{"formula": "HfCoNiSi2", "sg": "I-4m2", "xc": "LDA", "electronic density of states near the Fermi level (within about 0.2 eV) [states/eV per atom]": 0.752, "highest spin moment of any atom [μB]": 0.000}
{"formula": "InGaSb2", "sg": "P3m1", "xc": "PBEsol", "remark": "doubtful", "polycrystalline shear modulus in the Voigt-Reuss-Hill approximation [GPa]": 23.98, "Hill-averaged Young's modulus [GPa]": 61.27, "elastic stiffness coefficient c11 [GPa]": 79.67, "elastic stiffness coefficient c12 [GPa]": 31.05, "elastic stiffness coefficient c13 [GPa]": 23.57, "elastic stiffness coefficient c33 [GPa]": 98.23}
{"formula": "Mg2ZnHgSeTe3", "sg": "Pm", "xc": "PBEsol", "bulk modulus B [GPa]": 42}
{"formula": "In2GaAs3", "sg": "Imm2", "case": "(100) surface, 8.4 Å film", "xc": "PBEsol", "calculated band gap [eV]": 1.0}